{"formula": "bare C54-TiSi₂(001) vs. a-SiO₂ (4.1 OH/nm²)", "case": "initial uptake of MoCl5 after the inhibitor aniline (100 Pa; a layer with a one-molecule gap in each cell wherever it stays), p_precursor = 10 Pa", "xc": "transition-state theory on r2SCAN+rVV10 (no better than guessing on published processes)", "remark": "this method missed its lab check on sticking probabilities; first steps on ideal surfaces, not a film's selectivity; one patch of a glass that a learned potential made; the limits are for a further step that takes 1 s or no time; the slab has a lower form; this approach missed its lab check on selectivity; uptake on SiO2 may be too low; uptake on TiSi2(001) is rough", "lower limit of log10 of the uptake rate on TiSi2(001) over that on SiO2 (550 °C)": -0.4, "upper limit of log10 of the uptake rate on TiSi2(001) over that on SiO2 (550 °C)": 2.2}